We ran PBEsol on Li2MnCl4 (Fmmm) (+3% biaxial strain in the (001) plane, other dimensions held) (remark: doubtful) and found that its hole conductivity effective mass (directional harmonic mean) is 3.266 m_e.
We ran r2SCAN+rVV10 on hexagonal BN (P63/mmc) (+1% equibiaxial strain in (0001)) and found that its E_strain is 6.110 meV atom⁻¹ and its mean in-plane stress σ∥ (positive = tensile) is 10.72 GPa.
When anatase TiO2 (I41/amd) (-1.2% equibiaxial strain in (001)) is calculated with GFN1-xTB (tight binding) (remark: doubtful), the hole conductivity effective mass (directional harmonic mean) is 1.256 m_e. Experiment gives unstrained TiO2 (anatase, I41/amd) a hole mass of 0.8 m_e.
We ran LDA on monoclinic TaSiC2 (Pm) (-2% equibiaxial strain in (001)) and found that its electronic density of states near the Fermi level (within about 0.4 eV) is 0.281 states/eV per atom and its mean in-plane stress σ∥ (positive = tensile) is -8.741 GPa.
When BaPbOS (R3m) (+2% uniaxial strain along [0001], other dimensions held) is calculated with RPBE, the me* is 0.31 m_e.
When a 2D sheet of lanthanum telluride LaTe3 is calculated with revPBE (remark: doubtful), the electronic density of states near the Fermi level (within about 0.2 eV) is 0.229 states/eV per atom.
When cubic potassium tantalum niobium oxide K2TaNbO6 (Fm-3m) is calculated with PBEsol (remark: doubtful: it includes the strain energy of another functional's geometry), the E_f is -2.7 eV/atom.
When orthorhombic Mo10Ge3Si3 (Fmm2) (uniaxial strain ∥ [100]: -0.8%) is calculated with MACE-MPA-0 (machine-learned potential), the mean atomic volume is 15 Å3/atom.